Calculated properties

Task: estimate the r2SCAN meta-GGA result for Y3AlThGe3O14 (R-3m).
Answer: net magnetic moment 0.00 μB/atom

Task: estimate the r2SCAN+rVV10 result for tetragonal strontium peroxide (SrO$_{2}$) (I4/mmm, no. 139).
Answer: net magnetic moment 0.00 μB/atom

Q: What does r2SCAN meta-GGA give for MnP-type MoAs (Pnma)?
A: The net magnetic moment is 0.00 μB/atom.

Q: What does r2SCAN+rVV10 give for Si2O3Se (Cm)?
A: The net magnetic moment is 0.00 μB/atom.

Task: estimate the r2SCAN+rVV10 result for trigonal BaLa$_{8}$ (P$\bar{3}$, no. 147) (remark: the magnetic order is undecided).
Answer: net magnetic moment 0.00 μB/atom

Task: estimate the r2SCAN meta-GGA result for LaB2 (P6/mmm).
Answer: net magnetic moment 0.00 μB/atom

Task: estimate the DFT (PBEsol) result for Ti7C6 (R-3).
Answer: net magnetic moment 0.00 μB/atom

Task: estimate the r2SCAN+rVV10 result for hexagonal CsN$_{4}$Zr$_{3}$ (P6$_{3}$/mmc, no. 194).
Answer: net magnetic moment 0.00 μB/atom

Q: What does r2SCAN+rVV10 give for tetragonal P$_{2}$Se$_{2}$Zn$_{5}$ (P$\bar{4}$m2, no. 115)?
A: The net magnetic moment is 0.00 μB/atom.

Q: What does r2SCAN meta-GGA give for Ni20GaSn2B6 (Fm-3m)?
A: The net magnetic moment is 0.00 μB/atom.

Q: What does r2SCAN meta-GGA give for orthorhombic CaFe$_{2}$O$_{5}$Sr (P2$_{1}$2$_{1}$2$_{1}$, no. 19)?
A: The net magnetic moment is 0.00 μB/atom.

Q: What does r2SCAN meta-GGA give for orthorhombic Al$_{2}$FeSi$_{2}$W (F222, no. 22)?
A: The net magnetic moment is 0.00 μB/atom.

Q: What does r2SCAN+D4 give for rhombohedral As$_{5}$H$_{2}$La$_{6}$O$_{2}$ (R$\bar{3}$m, no. 166)?
A: The net magnetic moment is 0.00 μB/atom.

Task: estimate the r2SCANh result for monoclinic La$_{4}$O$_{12}$Ti$_{3}$ (P2$_{1}$/c, no. 14).
Answer: net magnetic moment 0.00 μB/atom

Task: estimate the r2SCAN+rVV10 result for rhombohedral ScTe$_{2}$Tl (R$\bar{3}$m, no. 166).
Answer: net magnetic moment 0.00 μB/atom

Task: estimate the r2SCAN+rVV10 result for CsTi15AlSn4Bi4 (Amm2) (remark: the magnetic order is undecided).
Answer: net magnetic moment 0.05 μB/atom